DFT results

We ran r2SCAN+U on Mg<sub>15</sub>Ni<sub>14</sub>O<sub>32</sub> (space group R32, rhombohedral) and found that its largest site-resolved magnetic moment is 1.66 μB, its saturation magnetic polarisation J<sub>s</sub> is 0.12 T and its energy gain of the FM state over the most stable alternative spin configuration is -69 meV per magnetic atom.
We ran r2SCAN meta-GGA on the (0001) surface of C<sub>2</sub>Mo<sub>2</sub>TiZn (space group P6<sub>3</sub>/mmc, hexagonal) and found that its specific surface energy is 1.88 J m⁻².
When Ti3WC4 (space group C2/m) is calculated with DFT (PBEsol), the ρ is 7.85 g cm⁻³, the energy relative to competing phases is 16 meV per atom and the N(E<sub>F</sub>) is 0.30 per eV per atom.
We ran AMSET without the carriers' screening of phonons (r2SCAN's bands fitted to HSE06's, with spin-orbit coupling) on ScSeTe<sub>3</sub>Y (space group P-1, triclinic) (temperature: 600, bands: hse06, carriers: electrons, doping: 19) and found that its μ<sub>e</sub> (AMSET, 600 K) is 20 cm² V⁻¹ s⁻¹, its electron drift mobility along the second-best axis at T = 600 K from AMSET is 1 cm² V⁻¹ s⁻¹, its fraction of electron scattering due to polar phonons in the pure crystal at 600 K is 61 %, its polar optical phonon scattering rate of electrons in the pure crystal at 600 K is 149.3 per ps, its electron mobility at n = 10¹⁹ cm⁻³ and 600 K (AMSET) is 19 cm² V⁻¹ s⁻¹ and its electrical conductivity at an electron concentration of 10¹⁹ cm⁻³ and 600 K (AMSET) is 31 S/cm.
When BiIn<sub>2</sub>S<sub>4</sub> (space group P4/nnc, tetragonal) (wavelength: 355, thickness: 2000, diameter: 80, bias: 5, gap: HSE06, bands: semilocal) is calculated with a photodiode's simulation (drift-diffusion, with HSE06's gap and AMSET on r2SCAN's bands), the photodiode cut-off frequency is 0.36 GHz, the QE (λ = 355 nm) is 100 %, the efficiency-bandwidth product is 0.36 GHz and the saturation photocurrent per unit area is 34.2 A/cm².
We ran r2SCAN meta-GGA on alumotantite (AlO<sub>4</sub>Ta) and found that its proportion of the positive part of the thermal expansion coefficient α at 300 K cancelled by phonons with Grüneisen parameter γ < 0, from the r2SCAN functional is 3 % and its α<sub>V</sub>/3 at 300 K (r2SCAN, full QHA) is 4.4 ×10⁻⁶ K⁻¹.
When CaPd<sub>5</sub> (space group P6/mmm, hexagonal) is calculated with r2SCAN meta-GGA, the London magnetic penetration depth of the defect-free crystal (r2SCAN plus any SOC correction) is 47 nm, the clean-limit coherence length (r2SCAN, with any SOC correction) is 1228 nm, the λ⟨ω²⟩ (r2SCAN, with any SOC correction) is 74 meV² and the logarithmic average phonon frequency ω<sub>log</sub> in r2SCAN, including any spin-orbit correction is 10.3 meV.
When AsBeGaTe (space group P3m1, trigonal) is calculated with HSE06 with spin-orbit coupling where it matters, over all directions, the electron effective mass m* is 0.12 m_0.